Simulation summary

| formula | symmetry | functional | result |
|---|---|---|---|
| Mo2FeSe4 | #2 | r²SCAN shifted to the HSE06 gap | 589 nm index of refraction with vibration direction nearly normal to (001) 3.80; real part of the refractive index at 589 nm with the electric field 14° off the a axis 4.64; refractive index at 589 nm in a direction 18° from the b axis 4.81 |
| HgCN2 | P21/c | HSE06 | calculated minimum direct band gap 3.42 eV; bandgap calculated with spin–orbit coupling (SOC) 3.21 eV; calculated lowest direct energy gap with spin–orbit effects 3.42 eV |
| TlNiAsO4 | R-3 | r²SCAN+U | average spin moment per Ni atom including induced moments 2 μ_B |
| Rb3Np2PuS6 | C2/m | r²SCAN+rVV10 | occupation n_5f per Pu atom 5.3; band center ε_5f − E_VBM of occupied Pu states -0.75 eV; occupation n_3p per S atom 4.8; band center ε_3p − E_VBM of occupied S states -3.11 eV |
| Ru4Mn3V | #47 | r²SCAN | Im ε_inter at ħω = 3 eV 25; Im ε_inter at ħω = 5 eV 10 |
| Na2SrI2Br2 | C2/m | r²SCAN+rVV10 | mean atoms-in-molecules (AIM) basin volume for Na 10.1 Å^3; mean atoms-in-molecules (AIM) basin volume for Sr 20.2 Å^3; mean atoms-in-molecules (AIM) basin volume for I 55.8 Å^3; mean atoms-in-molecules (AIM) basin volume for Br 44.9 Å^3 |
| La2GeMoO8 | #82 | HSE06 | calculated minimum direct band gap 4.07 eV; bandgap calculated with spin–orbit coupling (SOC) 3.92 eV |
| SnBi4S7 | #11 | HSE06 | calculated minimum direct band gap 1.35 eV; bandgap calculated with spin–orbit coupling (SOC) 0.78 eV; calculated lowest direct energy gap with spin–orbit effects 0.96 eV |
| TbRu2Ge2 | I4/mmm | r²SCAN | minimum ruthenium–germanium bond distance d_min 2.42 Å; minimum terbium–ruthenium bond distance d_min 3.24 Å |
| Bi2Y3As | #139 | r²SCAN+rVV10 | minimum yttrium–arsenic bond distance d_min 2.88 Å; minimum yttrium–bismuth bond distance d_min 3.08 Å |
| AuNb4Te8 | R-3m | r²SCAN+rVV10 | mean atoms-in-molecules (AIM) basin volume for Au 24.5 Å^3; mean atoms-in-molecules (AIM) basin volume for Nb 15.6 Å^3; mean atoms-in-molecules (AIM) basin volume for Te 34.0 Å^3 |
| MnLaBa2Se5 | #36 | HSE06 | calculated bandgap energy 0.72 eV |
| CeKRb2Cl6 | #14 | r²SCAN+U | mean net atomic charge of Rb from Bader analysis 0.88 e; mean net atomic charge of K from Bader analysis 0.86 e; mean net atomic charge of Ce from Bader analysis 2.09 e; mean net atomic charge of Cl from Bader analysis -0.79 e |
| AcHTe | #187 | r²SCAN+rVV10 | formation energy from the elements -1.51 eV/atom |
| Ta2FeSr3O9 | #12 | r²SCAN+U | m_e* 0.84 m₀ |
| Pd2SrP2 | #123 | r²SCAN | bare Drude plasma energy 4.45 eV; minimum unscreened plasma energy over polarizations 4.32 eV; position of the lowest plasmon resonance 15.03 eV; opaque-surface solar absorptance α_sol 47 %; luminous transmittance T_lum for a 10 nm thin film 38 %; hyperbolic spectral bandwidth Δ(ħω) 0.00 eV |